We ran MACE-MPA-0 (machine-learned potential) on Ag2InGaGeO6 [C2] and found that its transverse speed of sound in a polycrystal is 2.379 km/s and its elastic Debye temperature is 327.1 K.
We ran HSE on BaClBr [Pnma] and found that its lattice constant a is 8.093 Å, its lattice constant b is 5.026 Å and its lattice constant c is 10.25 Å.